[non-SCC DFTB (tight binding)] 2H-SiC (P6_3mc), started as wurtzite: ΔE relative to R3m = 8.96 meV/atom